At the HSE06 hybrid DFT level, dichromium boride [I4/mcm, No. 140] shows a density of states within about 0.4 eV of the Fermi level of 0.436 states/eV per atom. At the DFT (PBEsol) level, Bi substituting for Ge (site 2 of 3) in SnGeSe2 [P3m1] (1 in 9) shows a substitution energy of 0.32 eV. At the TASK level, Mg₂AlGa₃S₄Se₄ [P1, No. 1] (remark: doubtful) shows a hole mass (harmonic mean over directions) of 1.277 m_e. At the optB88-vdW level, Hf on the Zr site (Hf(Zr)) (6-fold site) in zirconium germanide (Zr₃Ge₂) [P4/mbm, No. 127] (8.33% Hf-doped) shows a density of states within about 0.4 eV of the Fermi level of 0.733 states/eV per atom. According to rVV10, hafnium rhenium telluride (Hf₁₃Re₂Te₁₀) [C2/m, No. 12] (intermediate defect pair) has a density of states within about 0.4 eV of the Fermi level of 0.510 states/eV per atom. At the TPSS level, Au on the Ag site (Au(Ag)) in disilver carbonate [P2₁/m, No. 11] (1-in-12 replacement) (remark: doubtful: it includes the strain energy of another functional's geometry) shows a substitution energy of 0.59 eV. According to PBEsol+DMFT, FeN2 [Pnnm] has a largest lasting moment of a d shell in the paramagnet of 0.811 μB and a largest instantaneous moment of a d shell of 1.770 μB. According to r2SCAN meta-GGA, Cd on the Ni site (Cd(Ni)) in 2H-barium nickel trioxide (1-in-6 replacement) has a calculated widest gap near the Fermi level of 1.356 eV and a calculated gap between filled and empty levels of 0.245 eV.